Simulation summary

AlTe monolayer with the GaSe structure on polar monolayer In2S3 with the α-In2Se3 structure, commensurate 1×1-on-1×1 stacking, mismatch taken up by the polar layer, P pointing into the GaSe-type AlTe placed on the fourfold-coordinated face by HSE06 on r2SCAN+rVV10 geometries (remark: not checked against measurements) → valence band offset (GaSe-type AlTe's edge minus the polar layer's) 0.357 eV, valence band edge of GaSe-type AlTe relative to the vacuum below the polar layer -7.389 eV, conduction band offset (GaSe-type AlTe's edge minus the polar layer's) 0.921 eV, conduction band edge of GaSe-type AlTe relative to the vacuum below the polar layer -5.104 eV
ZrS2 monolayer on a polar CuGaP2Se6 monolayer, √3×√3 supercell stacked on 1×1 with a 30° rotation, lattice mismatch taken up by the polar layer, whose dipole points towards the ZrS2 on its side with Cu by rev-vdW-DF2 (remark: not checked against measurements) → valence band offset (ZrS2's edge minus the polar layer's) -0.873 eV, valence band edge of ZrS2 relative to the vacuum below the polar layer -6.725 eV, conduction band offset (ZrS2's edge minus the polar layer's) -0.634 eV, conduction band edge of ZrS2 relative to the vacuum below the polar layer -5.600 eV
HfS2 monolayer on a polar CuGaP2Se6 monolayer, √3×√3 supercell stacked on 1×1 with a 30° rotation, lattice mismatch taken up by the polar layer, whose dipole points towards the HfS2 on its side with Cu by optB86b-vdW (remark: not checked against measurements; the polarity is only the starting one, as the polar layer doesn't keep both) → valence band offset (HfS2's edge minus the polar layer's) -0.983 eV, valence band edge of HfS2 relative to the vacuum below the polar layer -6.639 eV, conduction band offset (HfS2's edge minus the polar layer's) -0.726 eV, conduction band edge of HfS2 relative to the vacuum below the polar layer -5.450 eV